DFT results

V_O + 2 H near the m-HfO2(001)/a-SiO2 interface, d = 0.7 Å from interface 1 into m-HfO2 by HISS (remark: one site in one model; a metastable level in HSE06; the same calculation in HSE06 missed its lab check) → thermodynamic transition level ε(+2/+1) referenced to the valence band maximum of monoclinic HfO2 5.75 eV, thermodynamic transition level ε(+1/0) referenced to the valence band maximum of monoclinic HfO2 3.05 eV